Ag film deposited at 0.5 ML/s on the Pd(100) substrate held at 285 K | DFT (PBE) | downward interlayer diffusion barrier: 0.468 eV